Formula & Symmetry & Method & Mass density ρ within the random phase approximation (RPA) [g cm⁻³] \\
\hline
HgSrCl$_{4}$ & I4$_{1}$/a & derived from the RPA on the volume (on PBEsol's orbitals) & 4.38 \\